Computed values

- Cu3Pt2Ba (space group P6/mmm, No. 191): DFT-HSE06 volume 18.1 Å³/atom
- IGZO (InGaZnO4) (space group R3m, No. 160): DFT-r2SCAN lattice constant a 3.320 Å, lattice constant c 25.81 Å
- Ti3S5Te (space group P3m1, No. 156), neutral Vac(Ti) (site 3 of 3), 36-atom cell, from the pure elements: MACE-MPA-0 (machine-learned potential) (remark: doubtful: it includes the strain energy of another functional's geometry) formation energy 3.55 eV
- Zn2HgS3 (space group P21, No. 4), (110) slab, 3.8 Å film: DFT-r2SCAN ionization potential 6.17 eV